Compound	Symmetry	Theory	Result
Ba2Cu2ThSe5	C2/m	r²SCAN+rVV10	Ba RMS displacement per axis at 298 K 0.109 Å; Cu RMS displacement per axis at 298 K 0.122 Å; Th RMS displacement per axis at 298 K 0.084 Å; Se RMS displacement per axis at 298 K 0.097 Å
B1 Cs1 O8 P2 Zn1	P-1	r2SCAN	Cs RMS displacement per axis at 298 K 0.164 Å; Zn RMS displacement per axis at 298 K 0.105 Å; B RMS displacement per axis at 298 K 0.096 Å; P RMS displacement per axis at 298 K 0.093 Å; O RMS displacement per axis at 298 K 0.120 Å
Ca1 Se2 Te2 Y2	P2/m	r²SCAN+rVV10	Ca RMS displacement per axis at 298 K 0.104 Å; Y RMS displacement per axis at 298 K 0.096 Å; Te RMS displacement per axis at 298 K 0.096 Å; Se RMS displacement per axis at 298 K 0.098 Å
SrTeO3·H2O	P21/c	r²SCAN+rVV10	Sr RMS displacement per axis at 298 K 0.104 Å; H RMS displacement per axis at 298 K 0.170 Å; Te RMS displacement per axis at 298 K 0.097 Å; O RMS displacement per axis at 298 K 0.135 Å
KBe2B3O7	C2/c	r2SCAN	K RMS displacement per axis at 298 K 0.116 Å; Be RMS displacement per axis at 298 K 0.084 Å; B RMS displacement per axis at 298 K 0.087 Å; O RMS displacement per axis at 298 K 0.099 Å
Li6TeO6	R-3	r2SCAN	Li RMS displacement per axis at 298 K 0.117 Å; Te RMS displacement per axis at 298 K 0.061 Å; O RMS displacement per axis at 298 K 0.086 Å
N1 Y5	R-3m	r2SCAN	Y RMS displacement per axis at 298 K 0.094 Å; N RMS displacement per axis at 298 K 0.091 Å
Ni5 O8	R-3m	r²SCAN+U	Ni RMS displacement per axis at 298 K 0.059 Å; O RMS displacement per axis at 298 K 0.068 Å
S1 Se3 Zn4	R3m	r2SCAN	Zn RMS displacement per axis at 298 K 0.110 Å; Se RMS displacement per axis at 298 K 0.096 Å; S RMS displacement per axis at 298 K 0.093 Å
B11 TiAg	P4/nmm	r2SCAN	Ti RMS displacement per axis at 298 K 0.072 Å; Ag RMS displacement per axis at 298 K 0.088 Å
LuPd2Sn	Fm-3m	r2SCAN	Lu RMS displacement per axis at 298 K 0.095 Å; Pd RMS displacement per axis at 298 K 0.133 Å; Sn RMS displacement per axis at 298 K 0.090 Å
CsLi2Cl3	Pbcn	r²SCAN+rVV10	Cs RMS displacement per axis at 298 K 0.175 Å; Li RMS displacement per axis at 298 K 0.160 Å; Cl RMS displacement per axis at 298 K 0.170 Å
As1 Mn1 O6 Pt1	C2/c	r²SCAN+U	Mn RMS displacement per axis at 298 K 0.064 Å; Pt RMS displacement per axis at 298 K 0.053 Å; As RMS displacement per axis at 298 K 0.056 Å; O RMS displacement per axis at 298 K 0.071 Å
Ge1 Se2 Zn1	P3m1	r²SCAN+rVV10	Zn RMS displacement per axis at 298 K 0.114 Å; Ge RMS displacement per axis at 298 K 0.119 Å; Se RMS displacement per axis at 298 K 0.104 Å
Hf1 Mn1 O6 Sn1	P42nm	r²SCAN+U	Mn RMS displacement per axis at 298 K 0.052 Å; Hf RMS displacement per axis at 298 K 0.059 Å; Sn RMS displacement per axis at 298 K 0.055 Å; O RMS displacement per axis at 298 K 0.072 Å
hcp Zn	P63/mmc	r2SCAN	Zn RMS displacement per axis at 298 K 0.116 Å
B1 LuS	-	r2SCAN	Lu RMS displacement per axis at 298 K 0.087 Å; S RMS displacement per axis at 298 K 0.076 Å
Hf3 Te2	I4/mmm	r²SCAN+rVV10	Hf RMS displacement per axis at 298 K 0.075 Å; Te RMS displacement per axis at 298 K 0.079 Å
Ba4 F6 O1	P63mc	r2SCAN	Ba RMS displacement per axis at 298 K 0.133 Å; O RMS displacement per axis at 298 K 0.125 Å; F RMS displacement per axis at 298 K 0.169 Å
B2 C8 N8 Zn1	P-3m1	r²SCAN+rVV10	Zn RMS displacement per axis at 298 K 0.136 Å; B RMS displacement per axis at 298 K 0.132 Å; C RMS displacement per axis at 298 K 0.148 Å; N RMS displacement per axis at 298 K 0.181 Å
ZrCuSiAs-type LaZnAsO	P4/nmm	r2SCAN	La RMS displacement per axis at 298 K 0.077 Å; Zn RMS displacement per axis at 298 K 0.106 Å; As RMS displacement per axis at 298 K 0.090 Å; O RMS displacement per axis at 298 K 0.085 Å
Al1 Ir1 O6 Y1	P-31c	r2SCAN	Y RMS displacement per axis at 298 K 0.071 Å; Al RMS displacement per axis at 298 K 0.066 Å; Ir RMS displacement per axis at 298 K 0.055 Å; O RMS displacement per axis at 298 K 0.076 Å
Ca2RhNbO6	P21/c	r2SCAN	Ca RMS displacement per axis at 298 K 0.082 Å; Rh RMS displacement per axis at 298 K 0.049 Å; Nb RMS displacement per axis at 298 K 0.055 Å; O RMS displacement per axis at 298 K 0.078 Å
Ca2Ti7O16	R-3	r2SCAN	Ca RMS displacement per axis at 298 K 0.074 Å; Ti RMS displacement per axis at 298 K 0.066 Å; O RMS displacement per axis at 298 K 0.073 Å
CaCo(CO3)2	R-3	r²SCAN+U	Ca RMS displacement per axis at 298 K 0.090 Å; Co RMS displacement per axis at 298 K 0.081 Å; C RMS displacement per axis at 298 K 0.083 Å; O RMS displacement per axis at 298 K 0.100 Å
C1 Co2 Nb4	Fd-3m	r2SCAN	Nb RMS displacement per axis at 298 K 0.060 Å; Co RMS displacement per axis at 298 K 0.076 Å; C RMS displacement per axis at 298 K 0.063 Å
Zn4B2S6O25	P-3	r2SCAN	Zn RMS displacement per axis at 298 K 0.092 Å; B RMS displacement per axis at 298 K 0.078 Å; S RMS displacement per axis at 298 K 0.077 Å; O RMS displacement per axis at 298 K 0.108 Å
NaCo(SO4)F·2H2O	P21/m	r²SCAN+U	Na RMS displacement per axis at 298 K 0.158 Å; Co RMS displacement per axis at 298 K 0.095 Å; H RMS displacement per axis at 298 K 0.177 Å; S RMS displacement per axis at 298 K 0.097 Å; O RMS displacement per axis at 298 K 0.132 Å; F RMS displacement per axis at 298 K 0.119 Å
ScGe2	Cmcm	r2SCAN	Sc RMS displacement per axis at 298 K 0.076 Å; Ge RMS displacement per axis at 298 K 0.087 Å
Y2 Zn17	R-3m	r2SCAN	Y RMS displacement per axis at 298 K 0.079 Å; Zn RMS displacement per axis at 298 K 0.095 Å
Mn3Cr2Si3O12	Ia-3d	r²SCAN+U	Mn RMS displacement per axis at 298 K 0.088 Å; Cr RMS displacement per axis at 298 K 0.056 Å; Si RMS displacement per axis at 298 K 0.058 Å; O RMS displacement per axis at 298 K 0.074 Å
Ga1 O1 Sb1 Sr1	P63mc	r2SCAN	Sr RMS displacement per axis at 298 K 0.100 Å; Ga RMS displacement per axis at 298 K 0.099 Å; Sb RMS displacement per axis at 298 K 0.096 Å; O RMS displacement per axis at 298 K 0.104 Å